GGA-PBEsol run on BaBi₂ (No. 63) finished: DOS near EF (about ±0.2 eV) = 0.400 states/eV per atom
GGA-PBEsol run on ordered In₀.₅Ga₀.₅Se₀.₅Te₀.₅, ultrathin sheet, biaxial in-plane strain ε = +2.4% finished: harmonic mean of the directional hole effective masses = 0.200 mₑ, E_strain = 7.778 meV per atom, average in-plane stress (tensile positive) = 1.439 N/m
PET-OMAD-S (machine-learned potential) run on alpha-quartz SiO2 (P3121), +1.5% biaxial strain in the (0001) plane finished: E_strain = 1.456 meV per atom, mean in-plane stress (negative in compression) = 1.184 GPa
PET-MAD-S 1.6 (machine-learned potential) run on ordered Mg₀.₅Zn₂.₅PbTe₄ (No. 156) finished: volume per atom = 33.0 Å³/atom
GGA-PBE run on BaCu₂PI (No. 107) (remark: doubtful: the gap is so narrow that the bands may be inverted) finished: harmonic mean of the directional hole effective masses = 0.460 mₑ
LDA run on Ti₆VSiC₄ (No. 187) finished: DOS near EF (about ±0.4 eV) = 0.543 states/eV per atom, spin polarization around the Fermi energy = 3.18 %, maximum local spin moment = 0.563 Bohr magnetons
GGA-PBE run on LiAgCl₂ (No. 31) (remark: without LO-TO splitting) finished: ω_max(Γ) = 324 cm⁻¹
GGA-PBE run on BaPbHf₂O₆ (No. 38) finished: volume per atom = 14.7 Å³/atom